crystal  space group  case  theory  result  measured
rhombohedral Ba-Ag-In compound BaAg9In2  No. 166  -  r²SCAN  reflectivity for light of wavelength 450 nm 64 %; reflectivity for light of wavelength 550 nm 70 %; reflectivity for light of wavelength 633 nm 78 %; reflectivity for light of wavelength 650 nm 78 %  -
Ti3Co2Sn3  P-62m  -  r²SCAN  mean atoms-in-molecules (AIM) basin volume for Ti 11.0 Å^3; mean atoms-in-molecules (AIM) basin volume for Co 16.6 Å^3; mean atoms-in-molecules (AIM) basin volume for Sn 23.1 Å^3  -
monoclinic Na2CO3·10H2O  No. 9  -  r2SCAN+rVV10  effective mass of holes at 2° to the c-axis 20 mₑ  -
BiCu3Cr4O12  Im-3  -  r2SCAN+U  density of states at the Fermi energy 0.20 per eV per atom  -
Au6GaSn  R-3  119Sn Mössbauer spectrum  r²SCAN  δ(Sn) relative to CaSnO3 or SnO2 2.14 mm/s; quadrupolar splitting for Sn -1.16 mm/s; V_zz(Sn) 14.0 ×10²¹ V/m²; EFG asymmetry (Sn) 0.04  -
Tl2SnCl2F4  C2/m  -  HSE06  calculated band gap E_g 4.36 eV  -
Cs3BAs2  C2/c  -  r2SCAN+rVV10 shifted to the HSE06 gap  calculated excess of the optical onset over the energy gap 0.10 eV; optical absorption edge at 10 μm⁻¹ (direct transitions only) 2.62 eV; direct absorption coefficient at 589 nm 0.00 per μm; ideal PCE at 0.5 μm absorber thickness (direct transitions only) 13.6 %  -
rhombohedral Mg4PtSi2 (magnesium platinum silicide)  No. 166  -  r²SCAN  calculated band gap E_g 0.00 eV  -
CaRuF5  C2/c  -  r²SCAN  energy separation to the next valence band of the same spin 0.00 eV  -
rhombohedral Mg3In2S6 (magnesium indium sulfide)  No. 146  -  HSE06  calculated E_g^dir 2.69 eV; calculated electronic band gap E_g with SOC included 2.69 eV  -
cubic RuRhZnSi (ruthenium rhodium zinc silicide)  No. 216  -  r²SCAN  closest Rh–Zn contact distance 2.55 angstrom; closest Ru–Si contact distance 2.55 angstrom; closest Ru–Zn contact distance 2.55 angstrom  -
tetragonal LaCoP (lanthanum cobalt phosphide)  No. 109  -  r²SCAN  E_form -1.02 eV per atom  -
C22H12N6NiS4  P-1  -  HSE06  largest magnitude of the magnetisation integrated over one Ni-centred atomic sphere 0.39 μ_B  -
triclinic NbH10C4OS2Cl3  No. 1  -  r2SCAN+rVV10  mean atoms-in-molecules (AIM) basin volume for Nb 11.3 Å^3; mean atoms-in-molecules (AIM) basin volume for H 6.1 Å^3; mean atoms-in-molecules (AIM) basin volume for C 9.7 Å^3; mean atoms-in-molecules (AIM) basin volume for O 19.4 Å^3; mean atoms-in-molecules (AIM) basin volume for S 21.7 Å^3; mean atoms-in-molecules (AIM) basin volume for Cl 31.6 Å^3  -
monoclinic Ba-Sr compound BaSr17  No. 12  -  r²SCAN  mean Bader effective charge Q_B of Ba 0.36 e  -
Ce2USe4  I-42d  -  r2SCAN+rVV10  mean atoms-in-molecules (AIM) basin volume for Ce 20.8 Å^3; mean atoms-in-molecules (AIM) basin volume for U 22.3 Å^3; mean atoms-in-molecules (AIM) basin volume for Se 28.4 Å^3  -
monoclinic Ba-Zn-Bi compound Ba3Zn2Bi4  No. 12  -  r2SCAN+rVV10  interband ε_2 averaged over 800–2500 nm 16  -
monoclinic NaAgS2O3·H2O  No. 7  -  r2SCAN shifted to the HSE06 gap  long-wavelength index of refraction 1.80; electronic contribution to the dielectric constant 3.22; n(589 nm) 1.84; Δn(λ → ∞) 0.040; Δn at 589 nm 0.045; V-number 26  NaAgS2O3(H2O) (phase not stated): refractive index = 1.69 (at 589 nm, least principal value)
triclinic C12H18N4O  No. 2  -  r2SCAN+rVV10  n(N 2p) per atom summed over filled states 3.2; N 2p-band center vs. VBM (occupied states) -4.19 eV  -
triclinic C12H11Br2NO2  No. 2  -  r2SCAN+rVV10  volume 10.5 Å³ per atom  -
monoclinic NaSnVO5 (sodium tin vanadium oxide)  No. 15  -  r²SCAN  V_zz(Na) 1.47 ×10²¹ V/m²; EFG asymmetry (Na) 0.98; magnitude of C_Q(Na) 3.70 MHz; highest NQR transition frequency for Na 2.13 MHz; V_zz(Sn) -21.0 ×10²¹ V/m²; EFG asymmetry (Sn) 0.06  -
tetragonal In4As3Se  No. 121  -  r2SCAN+rVV10  bulk modulus 51 GPa  -
orthorhombic SrBaP2O7  No. 62  -  r²SCAN  magnitude of C_Q(Sr) 35.1 MHz; highest NQR transition frequency for Sr 5.85 MHz  -
Cu(SeO2)2(AsF6)2  C2  -  r²SCAN  G 8.2 GPa; E-modulus 21.3 GPa; ν 0.31; mass per unit volume 3.65 g/cm³; bulk modulus 17.8 GPa; Ranganathan–Ostoja-Starzewski anisotropy index 1.2  -
rhombohedral Rb3Sc3HfSe8 (rubidium scandium hafnium selenide)  No. 166  -  r2SCAN+rVV10  magnitude of C_Q(Sc) 2.11 MHz; highest NQR transition frequency for Sc 0.447 MHz; V_zz(Hf) 0.52 ×10²¹ V/m²; EFG asymmetry (Hf) 0.00; magnitude of C_Q(Hf) 42.3 MHz; highest NQR transition frequency for Hf 9.06 MHz  -
Ca2La2Sb2N  I4/mmm  -  r2SCAN+rVV10  n(Sb 5p) per atom summed over filled states 4.2; normalized first moment of the occupied Sb 5p projected density of states about E_F -2.74 eV; n(N 2p) per atom summed over filled states 4.5; normalized first moment of the occupied N 2p projected density of states about E_F -3.01 eV  -
cubic Mn-W-Al compound Mn2WAl  No. 225  -  r²SCAN  optical absorption per unit volume of a small spherical particle in water between 400 and 700 nm 9.8 μm²/μm³; optical absorption per unit volume of a small spherical particle in water between 700 and 1350 nm 4.6 μm²/μm³  -
orthorhombic Mn5Co6Ge (manganese cobalt germanide)  No. 71  -  r²SCAN  plasma energy ħω_p 2.70 eV; √⟨v_F²⟩ 2.42 ×10⁵ m/s; figure of merit ρ_0λ 18.8 ×10⁻¹⁶ Ω m²; ħω_p,min 2.50 eV; ω_p,max 2.88 eV; resistivity scaling figure of merit ρλ for the best axis 17.5 ×10⁻¹⁶ Ω m²  -
monoclinic CsTlSnSe3 (cesium thallium tin selenide)  No. 12  -  r2SCAN+rVV10  n(Cs 5p) per atom summed over filled states 6.0; Cs 5p-band center vs. VBM (occupied states) -7.86 eV; n(Tl 6s) per atom summed over filled states 1.9; Tl 6s-band center vs. VBM (occupied states) -4.07 eV; n(Tl 6p) per atom summed over filled states 1.0; n(Sn 5s) per atom summed over filled states 1.2  -
monoclinic SrTa2O6 (strontium tantalum oxide)  No. 12  -  r²SCAN  stiffness matrix element C46 15.1 GPa  -
monoclinic C3H7N4Cl  No. 15  -  r2SCAN+rVV10  electron mass 2° off the a-axis 1.9 mₑ; effective electron mass at 2° to the ab-plane normal 2.8 mₑ; b-axis electron effective mass 28 mₑ  -
tetragonal Pt-Ag-In compound Pt2AgIn  No. 123  -  r²SCAN  Pt 5d partial density of states at the Fermi level per eV per Pt atom 0.23; Ag 4d partial density of states at the Fermi level per eV per Ag atom 0.060; In 5s partial density of states at the Fermi level per eV per In atom 0.094; In 5p partial density of states at the Fermi level per eV per In atom 0.21  -